We ran r2SCAN+rVV10 on Hf5Ti11O32 in I-4m2 and found that its bulk modulus is 198 GPa.
We ran r2SCAN on RaSiSe3 in Pnma and found that its bulk modulus is 32 GPa.
When Sm2Ge2O7 in Fd-3m is calculated with r2SCAN, the bulk modulus is 209 GPa.
When Al8SnO14 in C2/m is calculated with r2SCAN, the bulk modulus is 179 GPa.
When V7CsO16 in P-4, No. 81 is calculated with r2SCAN, the bulk modulus is 35 GPa.
We ran r2SCAN+rVV10 on Ag2Sr2SeSF2 in R3m, No. 160 and found that its bulk modulus is 65 GPa.
We ran r2SCAN on LaLu(BO3)2 in P-1 and found that its bulk modulus is 87 GPa.
We ran r2SCAN+rVV10 on AlSr3Sb2P in Cmce, No. 64 and found that its bulk modulus is 42 GPa.
We ran r2SCAN on ordered Mg0.5Cd0.5Te in P-4m2, No. 115 and found that its bulk modulus is 39 GPa.
We ran r2SCAN on LaBC7 in Cmcm, No. 63 and found that its bulk modulus is 165 GPa.
We ran r2SCAN on PtBeMgO4 in Pnma, No. 62 and found that its bulk modulus is 165 GPa.
When Y2C2Te in Cmcm, No. 63 is calculated with r2SCAN+rVV10, the bulk modulus is 84 GPa.
When La2ZnO2 in I4/mmm is calculated with r2SCAN, the bulk modulus is 57 GPa.
We ran r2SCAN on Gd13Sc3O24 in R-3 and found that its bulk modulus is 148 GPa.
We ran r2SCAN on HfMgCu2O4 in P2/m, No. 10 and found that its bulk modulus is 138 GPa.
When SnZn2S4 in I-4, No. 82 is calculated with r2SCAN, the bulk modulus is 44 GPa.